Computed values

Bi2Sb2Se3Te3 (010) in Cm, #8, 8.4 Å thick film
functional: WC
electron affinity: 4.14 eV

WSSe in R3m, #160, isolated sheet, 3 ML
functional: RPBE
remark: doubtful
electron affinity: 3.15 eV

In3Al2As2Sb3 in Imm2, (100) surface, 8.9 Å film
functional: DFT (PBE)
electron affinity: 3.99 eV

ZnGeN2 (11-20) in R3m, #160, 4.8 Å thick film
functional: r2SCAN meta-GGA
electron affinity: 4.96 eV

zinc-blende SiGe (110), 6.0 Å thick hydrogen-passivated film
functional: HSE06@PBE
electron affinity: 2.91 eV

GeSb2Se4 in R3m, sheet, 1 layer
functional: rev-vdW-DF2
remark: doubtful
electron affinity: 5.74 eV

GaInPAs (11-20) in R3m, #160, 8.3 Å thick film
functional: DFT (PBE)
electron affinity: 3.95 eV

In2SeS in R3m, #160, isolated sheet, 2 ML
functional: DFT-LDA
remark: doubtful
electron affinity: 4.87 eV

AlInSc2N4 (010) in C2/m, #12, 6.4 Å thick film
functional: DFT (PBE)
electron affinity: 3.44 eV

SnSSe in C2/m, #12, isolated sheet, 1 monolayer
functional: PBEsol+D3(BJ)
electron affinity: 5.31 eV

LuCsS2 (11-20) in R-3m, #166, 4.0 Å thick film
functional: HSE06@PBE
electron affinity: 1.77 eV

GeSiO4 (110) in I41md, #109, 8.6 Å thick film
functional: DFT (PBEsol)
electron affinity: 5.42 eV